Calculated properties

Calculations on rock-salt HgS in Fm-3m with r2SCAN+rVV10 (remark: doubtful) yield an imaginary part of the refractive index at 589 nm of 0.464. Calculations on hexagonal MoSi₂ with r²SCAN (remark: doubtful: two programs disagree under PBEsol) yield an imaginary part of the refractive index at 589 nm of 2.633. Calculations on HfAl₃ in Fmmm with BEEF-vdW (remark: doubtful) yield an imaginary part of the refractive index at 589 nm of 2.972. With GGA-PBEsol, we obtain for Cu5Sn in R32 (remark: doubtful: two programs disagree under PBEsol) an imaginary part of the refractive index at 589 nm of 3.504 and a n at 193 nm of 1.230. With LDA, we obtain for Sb(Hg) in zincblende HgTe (25% Sb) (remark: doubtful) an imaginary part of the refractive index at 589 nm of 1.912 and a n at 193 nm of 1.167. Calculations on Cu₃Au₂Sn in C2 with GGA-PBEsol (remark: doubtful: two programs disagree under PBEsol) yield an imaginary part of the refractive index at 589 nm of 3.854 and a n at 193 nm of 1.408. Calculations on RuAl₂ in I4/mmm with GGA-PBEsol (remark: doubtful: two programs disagree under PBEsol) yield an imaginary part of the refractive index at 589 nm of 1.081. With r²SCAN, we obtain for HfScAs in Pmm2 (remark: doubtful: two programs disagree under PBEsol) an imaginary part of the refractive index at 589 nm of 2.491. With GGA-PBEsol, we obtain for Ga₃InAs₃Sb in Cm (remark: doubtful) an imaginary part of the refractive index at 589 nm of 1.751. Calculations on Ta₃Ru in P4/mmm with GGA-PBEsol (remark: doubtful: two programs disagree under PBEsol) yield an imaginary part of the refractive index at 589 nm of 3.287 and an imaginary part of the refractive index at 193 nm of 2.868. Calculations on ZrW₂MoSe₇S in Pm with r2SCAN+D3(BJ) (remark: doubtful) yield an imaginary part of the refractive index at 589 nm of 0.694. Calculations on V₄GaPb in P4/mmm with r²SCAN (remark: doubtful: two programs disagree under PBEsol) yield an imaginary part of the refractive index at 589 nm of 2.786.